Simulation summary

Crystal, Space group, Case, Functional, Remark, Result
MnPtTe, R3m, -1% uniaxial strain along [1-100], GGA-PBEsol, -, volume 20.2 Å³ per atom
Ta5Pb2C3, "R-3m, no. 166", -, r2SCAN meta-GGA, -, formation energy -0.31 eV per atom
W2Co2Ni3, Cmmm, -, BEEF-vdW, doubtful: it includes the strain energy of another functional's geometry, formation energy 0.14 eV per atom
HgB4O7 (mercury tetraborate), "Cmcm, no. 63", -, GGA-PBEsol, -, mean electron effective mass 0.77 electron masses